A Zn atom (bonded to 5 O; 3.02 Å from the defect) at an O vacancy holding one H (charge +1; as H on metal; the missing O was bonded to 3 In and 1 Zn; nearest metals Zn at 1.8 Å, In at 2.2 Å, In at 2.3 Å, In at 2.5 Å and Zn at 3.0 Å) in am-InGaZnO4 was studied in LAK on r²SCAN geometries (remark: such values missed their lab check; a learned potential made the glass), where its ⁶⁷Zn quadrupolar coupling constant C_Q equals 18.1 MHz.